Computed values

With DFT-LDA, we obtain for NaVS2 (R3m, no. 160) (+2% [11-20] uniaxial strain, lateral dimensions fixed) (remark: not the ground state) a magnetic moment of 0.50 Bohr magnetons per atom.
With r2SCAN meta-GGA, we obtain for Co3PO7 (R3m, no. 160) (remark: not the ground state; doubtful: the average over energy may be far from the value at the Fermi level itself, and can even change the other way) an electronic density of states near the Fermi level (within about 0.4 eV) of 0.529 states/eV per atom.